First-principles data

r²SCAN-D4//PBE0-D3(BJ) predicts that the gas-phase reaction CF2C(OH)CHC(CF3)OH → CF2CCHC(CF3)O + H2O (remark: not checked against measurements) has a reaction enthalpy ΔrH at T = 298 K of 126.0 kJ mol⁻¹.
PBE0-D3(BJ)//ωB97X-D3(BJ) gives the insertion reaction NiCl2 + SiF2 → Ni(SiClF2)Cl in the gas phase (remark: the same calculation in ωB97M-V missed its lab check on transition metals' reaction enthalpies; the bond is only partly broken in the product) an enthalpy change of the reaction at 298 K of -124.2 kJ mol⁻¹.
ωB97M-V//ωB97X-D3(BJ) gives gas-phase ligand exchange between Ti(CH3)2Br2 and Al(CH3)3 to form Ti(CH3)3Br and Al(CH3)2Br (remark: not checked against measurements) an enthalpy change of the reaction at 298 K of 15.3 kJ mol⁻¹, a free enthalpy of reaction ΔrG at 100 °C and 1 bar of 9.0 kJ mol⁻¹, a free enthalpy of reaction ΔrG at 200 °C and 1 bar of 7.4 kJ mol⁻¹, a free enthalpy of reaction ΔrG at 300 °C and 1 bar of 5.8 kJ mol⁻¹ and a free enthalpy of reaction ΔrG at 400 °C and 1 bar of 4.2 kJ mol⁻¹.
r²SCAN-D4//ωB97X-D3(BJ) gives the gas-phase ligand exchange TiHCpCl2 + SiH4 → TiH2CpCl + SiH3Cl (remark: not checked against measurements) an enthalpy change of the reaction at 298 K of 115.1 kJ mol⁻¹.
ωB97M-V//ωB97X-D3(BJ) gives the gas-phase silylation reaction NbI5 + SiHCl3 → Nb(SiCl3)I4 + HI (remark: not checked against measurements) an enthalpy change of the reaction at 298 K of 74.8 kJ mol⁻¹, a free enthalpy of reaction ΔrG at 100 °C and 1 bar of 84.6 kJ mol⁻¹, a free enthalpy of reaction ΔrG at 200 °C and 1 bar of 87.8 kJ mol⁻¹, a free enthalpy of reaction ΔrG at 300 °C and 1 bar of 90.9 kJ mol⁻¹ and a free enthalpy of reaction ΔrG at 400 °C and 1 bar of 94.0 kJ mol⁻¹.
r²SCAN-D4//ωB97X-D3(BJ) gives gas-phase ligand exchange between WHCl4 and SiH4 to form WH2Cl3 and SiH3Cl (remark: not checked against measurements; a structure keeps a stray imaginary mode; strong spin-orbit coupling is left out) an enthalpy change of the reaction at 298 K of -0.9 kJ mol⁻¹.
ωB97M-V//ωB97X-D3(BJ) predicts that gas-phase ligand exchange between TiHBr3 and SiH4 to form TiH2Br2 and SiH3Br (remark: not checked against measurements) has an enthalpy change of the reaction at 298 K of 104.4 kJ mol⁻¹, a free enthalpy of reaction ΔrG at 100 °C and 1 bar of 95.2 kJ mol⁻¹, a free enthalpy of reaction ΔrG at 200 °C and 1 bar of 92.1 kJ mol⁻¹, a free enthalpy of reaction ΔrG at 300 °C and 1 bar of 88.8 kJ mol⁻¹ and a free enthalpy of reaction ΔrG at 400 °C and 1 bar of 85.3 kJ mol⁻¹.
ωB97M-V//ωB97X-D3(BJ) gives the gas-phase oxidative addition Ru(C2H5)Cp(CO) + PH3 → RuH(C2H5)(PH2)Cp(CO) (remark: this method missed its lab check on transition metals' reaction enthalpies) an enthalpy change of the reaction at 298 K of -35.4 kJ mol⁻¹, a free enthalpy of reaction ΔrG at 100 °C and 1 bar of 23.8 kJ mol⁻¹, a free enthalpy of reaction ΔrG at 200 °C and 1 bar of 39.6 kJ mol⁻¹, a free enthalpy of reaction ΔrG at 300 °C and 1 bar of 55.2 kJ mol⁻¹ and a free enthalpy of reaction ΔrG at 400 °C and 1 bar of 70.7 kJ mol⁻¹.